First-principles data

| compound | space group | theory | result |
|---|---|---|---|
| MgNb2Ru5B2 | #127 | r²SCAN | interband imaginary permittivity ε″ at 3 eV 24; interband imaginary permittivity ε″ at 5 eV 12 |
| RhIr6Pt | P4/mmm | r²SCAN | interband imaginary permittivity ε″ at 3 eV 16; interband imaginary permittivity ε″ at 5 eV 5.2 |
| K2GdIrO6 | #225 | r²SCAN | interband imaginary permittivity ε″ at 0.5 eV 0.81; interband imaginary permittivity ε″ at 0.75 eV 0.23; interband imaginary permittivity ε″ at 1 eV 0.34; interband imaginary permittivity ε″ at 1.25 eV 4.6; interband imaginary permittivity ε″ at 1.5 eV 5.2; interband imaginary permittivity ε″ at 2 eV 8.4 |
| Co2FeGe | #123 | r²SCAN | interband imaginary permittivity ε″ at 0.5 eV 22; interband imaginary permittivity ε″ at 0.75 eV 12; interband imaginary permittivity ε″ at 1 eV 10; interband imaginary permittivity ε″ at 1.25 eV 15; interband imaginary permittivity ε″ at 1.5 eV 19; interband imaginary permittivity ε″ at 2 eV 29 |
| Sr2HfPd3Sb4 | #115 | r²SCAN | interband imaginary permittivity ε″ at 3 eV 12; interband imaginary permittivity ε″ at 5 eV 8.7 |
| Ba2RhGa7 | P-4m2 | r²SCAN | interband imaginary permittivity ε″ at 0.5 eV 54; interband imaginary permittivity ε″ at 0.75 eV 48; interband imaginary permittivity ε″ at 1 eV 31; interband imaginary permittivity ε″ at 1.25 eV 22; interband imaginary permittivity ε″ at 1.5 eV 31; interband imaginary permittivity ε″ at 2 eV 22 |
| Nd2Co2Al | #71 | r²SCAN | interband imaginary permittivity ε″ at 3 eV 13; interband imaginary permittivity ε″ at 5 eV 6.7 |
| HfZr3C4 | #221 | r²SCAN | interband imaginary permittivity ε″ at 3 eV 10; interband imaginary permittivity ε″ at 5 eV 9.5 |
| AuTeSe | #156 | r²SCAN+rVV10 | interband imaginary permittivity ε″ at 0.5 eV 156; interband imaginary permittivity ε″ at 0.75 eV 66; interband imaginary permittivity ε″ at 1 eV 65; interband imaginary permittivity ε″ at 1.25 eV 47; interband imaginary permittivity ε″ at 1.5 eV 23; interband imaginary permittivity ε″ at 2 eV 9.9 |
| SrYCu2 | #38 | r²SCAN | interband imaginary permittivity ε″ at 3 eV 4.9; interband imaginary permittivity ε″ at 5 eV 2.8 |
| Ce2NbReN6 | #14 | r²SCAN | interband imaginary permittivity ε″ at 0.5 eV 32; interband imaginary permittivity ε″ at 0.75 eV 23; interband imaginary permittivity ε″ at 1 eV 18; interband imaginary permittivity ε″ at 1.25 eV 13; interband imaginary permittivity ε″ at 1.5 eV 9.6; interband imaginary permittivity ε″ at 2 eV 14 |
| Ba2EuReO6 | #225 | r²SCAN | interband imaginary permittivity ε″ at 3 eV 0.09; interband imaginary permittivity ε″ at 5 eV 3.4 |
| LaMg2Bi3 | #26 | r²SCAN+rVV10 | interband imaginary permittivity ε″ at 3 eV 17; interband imaginary permittivity ε″ at 5 eV 7.9 |
| SnTe2 | #139 | r²SCAN+rVV10 | interband imaginary permittivity ε″ at 0.5 eV 82; interband imaginary permittivity ε″ at 0.75 eV 19; interband imaginary permittivity ε″ at 1 eV 6.9; interband imaginary permittivity ε″ at 1.25 eV 8.4; interband imaginary permittivity ε″ at 1.5 eV 11; interband imaginary permittivity ε″ at 2 eV 31 |
| Ag2In3Ga9 | #71 | r²SCAN | interband imaginary permittivity ε″ at 3 eV 9.5; interband imaginary permittivity ε″ at 5 eV 2.2 |
| Mg7Zr | #187 | r²SCAN | interband imaginary permittivity ε″ at 3 eV 10; interband imaginary permittivity ε″ at 5 eV 2.1 |
| Ca2Cu3As4 | #72 | r²SCAN | interband imaginary permittivity ε″ at 0.5 eV 17; interband imaginary permittivity ε″ at 0.75 eV 12; interband imaginary permittivity ε″ at 1 eV 9.8; interband imaginary permittivity ε″ at 1.25 eV 12; interband imaginary permittivity ε″ at 1.5 eV 14; interband imaginary permittivity ε″ at 2 eV 15 |
| Ti3Ru2Ag | P4/mmm | r²SCAN | interband imaginary permittivity ε″ at 3 eV 27; interband imaginary permittivity ε″ at 5 eV 11 |
| YAg7Al5 | #44 | r²SCAN | interband imaginary permittivity ε″ at 0.5 eV 68; interband imaginary permittivity ε″ at 0.75 eV 64; interband imaginary permittivity ε″ at 1 eV 54; interband imaginary permittivity ε″ at 1.25 eV 40; interband imaginary permittivity ε″ at 1.5 eV 28; interband imaginary permittivity ε″ at 2 eV 23 |
| Ca2Cu3In | #69 | r²SCAN | interband imaginary permittivity ε″ at 0.5 eV 44; interband imaginary permittivity ε″ at 0.75 eV 24; interband imaginary permittivity ε″ at 1 eV 19; interband imaginary permittivity ε″ at 1.25 eV 28; interband imaginary permittivity ε″ at 1.5 eV 14; interband imaginary permittivity ε″ at 2 eV 6.2 |
| NbMo3Ga2C2 | P3m1 | r²SCAN | interband imaginary permittivity ε″ at 0.5 eV 35; interband imaginary permittivity ε″ at 0.75 eV 32; interband imaginary permittivity ε″ at 1 eV 41; interband imaginary permittivity ε″ at 1.25 eV 39; interband imaginary permittivity ε″ at 1.5 eV 22; interband imaginary permittivity ε″ at 2 eV 15 |
| RhNb3Te6 | #182 | r²SCAN | interband imaginary permittivity ε″ at 3 eV 15; interband imaginary permittivity ε″ at 5 eV 9.9 |
| Y2InSi | #11 | r²SCAN | interband imaginary permittivity ε″ at 0.5 eV 26; interband imaginary permittivity ε″ at 0.75 eV 25; interband imaginary permittivity ε″ at 1 eV 15; interband imaginary permittivity ε″ at 1.25 eV 13; interband imaginary permittivity ε″ at 1.5 eV 13; interband imaginary permittivity ε″ at 2 eV 12 |
| SrCu2Ge | P63/mmc | r²SCAN | interband imaginary permittivity ε″ at 3 eV 7.7; interband imaginary permittivity ε″ at 5 eV 5.3 |